Simulation summary

At the r2SCAN level, KBaScF6 (potassium barium scandium fluoride) (Imm2) shows a magnetization M of 0.00 μ_B/atom.
According to r2SCAN+rVV10, K3SbBr6 (R-3) has a magnetization M of 0.00 μ_B/atom.
At the r2SCAN level, LiRu2Sn intermetallic (Fm-3m) shows a magnetization M of 0.36 μ_B/atom.
According to PBE, BaSn3 (P63/mmc) has a magnetization M of 0.00 μ_B/atom.
At the r2SCAN level, KMo3S3 (potassium molybdenum sulfide) (P63/m) shows a magnetization M of 0.00 μ_B/atom.
At the LDA level, Sr2(BH4)I3 (P3m1) shows a magnetization M of 0.00 μ_B/atom.
At the r2SCAN level, Hg3Te2I2 (C2) shows a magnetization M of 0.00 μ_B/atom.
According to r2SCAN, sodium hexafluorohafnate(IV) (P21/c) has a magnetization M of 0.00 μ_B/atom.